According to r2SCAN, SrRh2 (space group P63/mmc) has a rhodium 4d occupation number per atom of 8.5 and a DOS-weighted average of E − E_F over occupied Rh 4d states of -2.10 eV. According to r2SCAN+rVV10, C8H4B2S6 (space group P21/c) has a carbon 2p occupation number per atom of 3.1, a hydrogen 1s occupation number per atom of 0.6, a VBM-referenced center of mass of the occupied H 1s partial DOS of -7.02 eV, a boron 2p occupation number per atom of 2.3, a sulfur 3p occupation number per atom of 4.0 and a VBM-referenced center of mass of the occupied S 3p partial DOS of -3.61 eV.